DFT results

CeIrIn5 (P4/mmm) by hybrid DFT (HSE06) -> density of states within about 0.4 eV of the Fermi level 0.292 states/eV per atom, spin polarisation near the Fermi level -4.17 %, largest spin moment on one atom 0.969 μB